At the r2SCAN+rVV10 level, the SrWN3 (010) surface [No. 14] shows a surface energy of 0.86 J/m².

At the DFT-HSE06 level, chalcopyrite lithium aluminum telluride shows a calculated band gap of 3.12 eV.

At the DFT-HSE06 level, Bi3ScSe6 [P21/m] shows a calculated band gap of 1.17 eV.

According to DFT-r2SCAN, warwickite MgScO(BO3) has a density of 3.35 g/cm³, an energy above competing phases of -11 meV/atom and a cohesive energy of 6.55 eV/atom. Measurements on MgScO(BO3) (Pnma) find a density of 3.325 g/cm³ (warwickite, X-ray diffraction).